DFT (PBEsol) run on thortveitite-type In2Ge2O7 in C2/m, -1.5% biaxial strain in the (001) plane finished: energy relative to the unstrained cell = 3.565 meV/atom, mean in-plane stress, positive in tension = -2.778 GPa
SevenNet-0 (machine-learned potential) run on RuNi in R-3m, +2% biaxial strain in the (0001) plane finished: energy relative to the unstrained cell = 14.19 meV/atom, mean in-plane stress, positive in tension = 8.762 GPa
DFT (PBE) run on Cd5S2SeTe2 in I-4m2, -2.4% uniaxial strain along [001] finished: energy relative to the unstrained cell = 1.276 meV/atom, uniaxial stress, positive in tension = -0.549 GPa
DFT (PBEsol) run on InGaZnO4 in R3m, -2.4% biaxial strain in the (0001) plane finished: energy relative to the unstrained cell = 12.72 meV/atom, mean in-plane stress, positive in tension = -7.371 GPa